Task: estimate the r2SCAN result for Na3AgNiO3 (space group Cc).
Answer: largest single-site spin moment (m_max) 1.460 μB

Task: estimate the PBE result for rutile VO2 (space group P42/mnm) (spins alternating (001) planes) (remark: doubtful).
Answer: largest single-site spin moment (m_max) 0.000 μB

Q: What does PBE+U give for Na4Eu2SnP4 (space group Cc)?
A: The largest single-site spin moment (m_max) is 6.740 μB.

Q: What does PBE+U give for KLi7Ni2O6 (space group C2/m)?
A: The largest single-site spin moment (m_max) is 1.630 μB.

Q: What does PBE+U give for ZnGeVO4 (space group Pnma)?
A: The largest single-site spin moment (m_max) is 2.720 μB.

Task: estimate the LDA result for Cr2AlGaO6 (space group R3) (remark: not the ground state).
Answer: largest single-site spin moment (m_max) 2.368 μB

Q: What does PBE give for Lu3V3Sb4 (space group I-43d)?
A: The largest single-site spin moment (m_max) is 2.480 μB.

Q: What does PBE+U give for CsVSi2O6 (space group Pmn2_1)?
A: The largest single-site spin moment (m_max) is 1.890 μB.

Q: What does PBE give for MgCo7O8 (space group P3m1) (remark: not the ground state)?
A: The largest single-site spin moment (m_max) is 2.547 μB.

Q: What does PBE give for EuAl2Si2 (space group P-3m1) (on the lattice of CaAl2Si2)?
A: The largest single-site spin moment (m_max) is 6.674 μB.

Q: What does PBE+U give for alpha-KGdW2O8?
A: The largest single-site spin moment (m_max) is 6.840 μB.

Task: estimate the PBE+U result for Mn2Nb2O7 (space group Fd-3m).
Answer: largest single-site spin moment (m_max) 4.670 μB

Task: estimate the r2SCAN result for MnCo3O6 (space group Cmmm).
Answer: largest single-site spin moment (m_max) 3.820 μB

Task: estimate the HSEsol result for CdMnSSe (space group Cm) (+3.6% shear strain between [010] and [001]).
Answer: largest single-site spin moment (m_max) 4.400 μB

Task: estimate the PBE+U result for LiCdCoF6 (space group C2/c).
Answer: largest single-site spin moment (m_max) 3.270 μB

Q: What does PBE give for NiCoC2O6 (space group R-3)?
A: The largest single-site spin moment (m_max) is 2.621 μB.